Simulation summary

- PtWTi₂ (Fm3̄m, No. 225): EAM (force field) volume 16.8 Å³/atom
- AlInScN₃ (P3m1, No. 156): hybrid DFT (HSE06) calculated band gap 2.90 eV
- CdBaSr₂ (P4mm, No. 99): DFT (r2SCAN) density 3.759 g/cm³, mean distance to the nearest neighbour 3.716 Å, lattice constant a 4.222 Å, lattice constant c 10.53 Å, mean distance from the Cd site to its 8 nearest neighbours 3.574 Å
- GeSe2 (P63mc), -3% biaxial strain in the (0001) plane: DFT (r2SCAN) density of states within about 0.2 eV of the Fermi level 0.200 states/eV per atom